Simulation summary

| crystal | symmetry | functional | remark | convex hull distance ΔE_hull [meV/atom] | calculated density [g/cc] | formation energy with SOC [eV/atom] |
|---|---|---|---|---|---|---|
| Au3Nd3Sb4 | I-43d | r2SCAN+rVV10 | 4f levels left out | 0.0 | 9.95 | -1.010 |